DFT results

transition-state theory on r²SCAN+rVV10 predicts that an isolated Ag adatom at the A-type step (square microfacet) of Cu(111) (remark: this method missed its lab check on barriers) has a hop frequency per pathway for crossing the descending step at 25 °C of 1000 s⁻¹, a hop frequency per pathway for crossing the descending step at 100 °C of 70000 s⁻¹, a hop frequency per pathway for crossing the descending step at 250 °C of 8.5e+06 s⁻¹ and a hop frequency per pathway for crossing the descending step at 400 °C of 1.2e+08 s⁻¹.
transition-state theory on RPBE with r²SCAN+rVV10's prefactor predicts that an isolated Hf adatom at the A-type step (square microfacet) of Re(0001) (remark: the same calculation in r2SCAN+rVV10 missed its lab check on barriers) has a hop frequency per pathway for crossing the descending step at 25 °C of 0.038 s⁻¹, a hop frequency per pathway for crossing the descending step at 100 °C of 21 s⁻¹, a hop frequency per pathway for crossing the descending step at 250 °C of 29000 s⁻¹ and a hop frequency per pathway for crossing the descending step at 400 °C of 1.6e+06 s⁻¹.
transition-state theory on PBEsol gives a single Mn adatom at a close-packed step of V(110) (remark: the same calculation in r2SCAN+rVV10 missed its lab check on barriers; a lower route may have been missed; the program warned about an electronic state; functionals disagree on its spin) a hop frequency per pathway for crossing the descending step at 25 °C of 3.2e-08 s⁻¹, a hop frequency per pathway for crossing the descending step at 100 °C of 0.00045 s⁻¹, a hop frequency per pathway for crossing the descending step at 250 °C of 23 s⁻¹ and a hop frequency per pathway for crossing the descending step at 400 °C of 9700 s⁻¹.
transition-state theory on PBEsol with r²SCAN+rVV10's prefactor gives an isolated Rh adatom at the A-type step (square microfacet) of Os(0001) (remark: the same calculation in r2SCAN+rVV10 missed its lab check on barriers) a hop frequency per pathway for crossing the descending step at 25 °C of 0.18 s⁻¹, a hop frequency per pathway for crossing the descending step at 100 °C of 81 s⁻¹, a hop frequency per pathway for crossing the descending step at 250 °C of 87000 s⁻¹ and a hop frequency per pathway for crossing the descending step at 400 °C of 4.1e+06 s⁻¹.